Computed values

With rVV10, we obtain for a sheet of monoclinic TiSnSe2Te2 (space group No. 10) (layer number N = 1) an electron work function of 5.41 eV.

Calculations on the (11-20) surface of SrIrZnSn (space group R3m) (8.8 Å film) with r2SCAN+SOC yield an electron work function of 3.77 eV.

With DFT-PBEsol, we obtain for the (110) surface of FeIr4Zn (space group P4/mmm) (7.6 Å film) (remark: not the ground state) an electron work function of 5.27 eV.

With DFT-r2SCAN, we obtain for a (101) film of CaCu4Zn4 (ca. 11 Å thick, in the ordered crystal's own setting, outermost Cu sites occupied by Au) an electron work function of 4.30 eV.